Computed values

crystal  system  functional  remark  infrared intensity (per cell, field normal to the surface) [km/mol]
SiO2(101) (α-cristobalite, 4.9 single silanols/nm²)  band of the O-H stretch of weakly hydrogen-bonded OH bonded to Si (one mode per cell) at the reacting site after the step O-Mo(NMe2)3* → O-MoH(NMe2)2* + MeN=CH2 (earlier: Mo(NMe2)4 binds at O-H and loses NMe2 as HNMe2), slab model with a cell area of 1.6 nm²  r²SCAN+rVV10  not checked against measurements; the product may have lower forms  170